compound, symmetry, case, method, result
orthorhombic AuPo2Cl, Cmcm, -, HSE06 with spin-orbit coupling, "signed inversion gap at the HSE06 level (positive if normal, negative if inverted) -1.42 eV; Eg (HSE06+SOC) 0.00 eV; HSE06 topologically non-trivial gap 0.00 eV"
Sc2SeS2, Immm, -, Boltzmann equation in PBEsol, PBEsol-BTE ⟨κ_lat⟩ at 300 K 9.04 W m⁻¹ K⁻¹
tetragonal CeRh4B4, P4_2/nmc, "U: 5, valence: 3", "r²SCAN+U, with Ce³⁺ and U = 5 eV", position of the highest occupied 4f level (r2SCAN+U) -2.2 eV; position of the lowest unoccupied 4f level (r2SCAN+U) 3.5 eV
cubic zinc aluminum selenide (ZnAl2Se4), Fd-3m, -, r2SCAN, CBM effective mass 0.36 m₀